Simulation summary

| formula | space group | case | functional | remark | result |
|---|---|---|---|---|---|
| tetragonal RuSbO4 | I41md | - | r²SCAN | - | phonon free energy at 50 K 74 meV/atom; phonon free energy at 100 K 73 meV/atom; phonon free energy at 200 K 67 meV/atom; phonon free energy at 298 K 53 meV/atom; phonon free energy at 600 K -22 meV/atom; phonon free energy at 1000 K -176 meV/atom |
| cubic Cd3ZnO4 | P-43m | mobile electrons | r2SCAN with spin–orbit coupling | The undoped crystal's own electrons and holes change the coefficient by 10 μV/K or more up to 10¹⁸ per cm³ at 600 K and up to 10¹⁹ at 900 K, and the second set's often at heavier doping and lower temperature too. Those values hang on the gap, and on giving electrons and holes the same relaxation time. r2SCAN usually makes a gap too narrow. HSE06 gives these bands a gap of 1.21 eV | peak τ-scaled power factor σS²/τ at 600 K under the constraint abs(S) ≥ 100 μV K⁻¹ 2.7 ×10¹⁰ W/(m K² s); peak τ-scaled power factor σS²/τ at 900 K under the constraint abs(S) ≥ 100 μV K⁻¹ 5.3 ×10¹⁰ W/(m K² s) |
| WC-type niobium nitride | - | at 600 K | r²SCAN | - | cubic anharmonic force as a percentage of the harmonic force at classical thermal displacements 12; four-phonon percentage of the total scattering rate of heat-carrying phonons 4; coherences' conductivity κC as a percentage of total lattice thermal conductivity 0.00 |
| orthorhombic SrBiO2Br | Cmcm | - | r²SCAN | - | pressure shift rate of the highest-frequency vibrational mode 4.8 cm-1/GPa; γi of the highest-frequency mode 0.33; lowest mode Grüneisen parameter γi, excluding modes below 50 cm-1 0.33; bulk modulus B 38 GPa |